Simulation summary

## carbon-doped c-BN (F-43m) (C on 1.56% of B sites, 1.3×10²¹ C atoms per cm³), periodic array of neutral dopants, at the undoped r2SCAN lattice, site symmetry 3m, no spin-orbit coupling
HSE06 on r2SCAN geometries results
remark: not checked against measurements
computed mean energy of the majority-spin C p level in the gap relative to the VBM: 3.52 eV
computed majority-spin C p gap-level bottom above the VBM: 3.33 eV
computed top of the majority-spin-channel C p defect band in the gap, referenced to the VBM: 3.65 eV
degree of filling of the majority-spin carbon p level in the forbidden gap: 100 %
fraction on the carbon atom of the majority-spin C p level in the gap: 45 %